tetragonal Na$_2$SrP$_4$O$_{12}$ (P4/nbm) by DD-r2SCANH with spin-orbit coupling -> minimum direct energy gap less the fundamental gap with the dielectric-dependent hybrid DD-r²SCANH 0.00 eV
tetragonal Ta$_4$AlGe (I422) by DFT (PBE) -> volumetric mass density 13.33 g/cc, signed distance to the hull of all other phases (positive above) 34 meV atom⁻¹, cohesive energy (E$_{coh}$) 6.88 eV atom⁻¹, density of states at the Fermi level 0.59 per eV per atom
cubic AgAl$_4$BS$_8$ (F$\bar{4}$3m) by DFT (r2SCAN) -> magnetic moment per atom 0.0 μB/atom
wurtz-stannite Cu$_2$MgSiS$_4$ by DFT (r2SCAN) -> modulus of elasticity in shear 31 GPa, Young's modulus E 83 GPa